Computed values

In experiments on unstrained Al (fcc, Fm-3m), the electron–phonon coupling constant is 0.381 (tunnelling spectroscopy). DFT (PBEsol) predicts that Al (Fm-3m) (-1% biaxial strain in the (110) plane) (remark: doubtful: the k-mesh, or the interpolation on it, may be too coarse) has an electron-phonon coupling constant λ of 0.400 and an electron MFP at 300 K of 23.56 nm.

DFT (PBEsol) gives fluorite-type AuIn2 (remark: without LO-TO splitting) a highest phonon wavenumber at q = 0 (without LO–TO splitting) of 120 cm⁻¹.

As measured, unstrained TiC (face centered cubic, Fm-3m) has a Poisson's ratio of 0.19. r2SCAN meta-GGA gives cubic TiC (Fm-3m, no. 225) (in the unit cell of ZrC) a C44 of 140.5 GPa, an intraband plasma frequency ωp (isotropic average) of 3.336 eV, an orientation-averaged ρλ product of 27.67 10⁻¹⁶ Ω m², a ν (Hill average) of 0.114, a polycrystalline longitudinal elastic wave velocity vl of 6.838 km/s and a S-wave velocity of the polycrystalline material of 4.513 km/s.

DFT (PBEsol) predicts that monoclinic HfS2 (P21/c, no. 14) has a Voigt–Reuss–Hill shear modulus of 44.41 GPa, a modulus of elasticity (Hill average) of 111.5 GPa, a ν (Hill average) of 0.255, a polycrystalline longitudinal elastic wave velocity vl of 4.413 km/s and a S-wave velocity of the polycrystalline material of 2.532 km/s.

In experiments on unstrained Li2O (Fm-3m), the band gap is 8.0 eV (single crystal). DFT (PBEsol) predicts that cubic Li2O (Fm-3m, no. 225) (strained +2.25% in shear between [001] and [110]) has a calculated band-gap energy of 4.86 eV.

BLYP predicts that tetragonal NiPtAl (I4mm, no. 107) has an atomic volume of 14.0 Å3/atom.

DFT (PBEsol) predicts that L12 ZrIr3 (biaxially strained by -1.5% in the (001) plane) has a density of 18.49 g/cc, a nearest-neighbor distance averaged over all atoms of 2.740 Å, a smallest first-neighbour distance of zirconium of 2.740 Å, a longest Zr bond length in the first coordination shell of 2.783 Å and a perpendicular strain ε⊥ along the (001) normal of 1.573 %.

As measured, unstrained InP (zinc blende, F-43m) has a band gap of 1.34 eV (300 K). vdW-DF-C09 predicts that InP (biaxially strained by +0.75% in the (001) plane) has a calculated minimum vertical band gap of 0.420 eV.

PET-OMAD-S (machine-learned potential) gives tetragonal WCu (P4/nmm, no. 129) a C44 of 70.83 GPa, a ν (Hill average) of 0.348, a polycrystalline longitudinal elastic wave velocity vl of 4.585 km/s, a S-wave velocity of the polycrystalline material of 2.212 km/s and a ΘD (elastic) of 308.2 K.

DFT (PBEsol) predicts that CoNi3Al4 (Im-3m) has an atomic volume of 11.6 Å3/atom.

PET-MAD-S 1.6 (machine-learned potential) predicts that B2 ZrRu (biaxially strained by +3% in the (001) plane) (remark: without LO-TO splitting) has a highest phonon wavenumber at q = 0 (without LO–TO splitting) of 152 cm⁻¹.

DFT (PBE) gives tetragonal TiAlN2 (P-4m2, no. 115) a ΘD (elastic) of 697.4 K.

DFT (PBEsol) gives tetragonal SnGeSi4 (I-4m2, no. 119) (biaxially strained by +4.5% in the (001) plane) a strain energy Es of 34.92 meV per atom and an average in-plane stress (σxx + σyy)/2 (tensile > 0) of 5.216 GPa.

DFT (PBEsol) predicts that tetragonal CaCuO2 (P4/mmm, no. 123) has an average DOS within approximately ±0.2 eV of the Fermi level of 0.176 states/eV per atom, a mean Fermi speed of 6.684 10⁵ m/s, an intraband plasma frequency ωp (isotropic average) of 4.356 eV, a Drude plasma frequency for light polarized in the basal plane of 5.318 eV, a c-axis Drude plasma frequency of 0.618 eV and an orientation-averaged ρλ product of 18.26 10⁻¹⁶ Ω m².

DFT (PBEsol) predicts that tetragonal ordered In0.5Al0.5P (P-4m2, no. 115) has an orientationally averaged effective hole mass (harmonic average) of 0.245 m_e, a Voigt–Reuss–Hill shear modulus of 38.00 GPa, a modulus of elasticity (Hill average) of 97.79 GPa, a C11 of 136.0 GPa and a C12 of 35.68 GPa.

DFT-LDA gives orthorhombic NiCuAl (Imm2, no. 44) a S-wave velocity of the polycrystalline material of 2.779 km/s and a ΘD (elastic) of 414.3 K.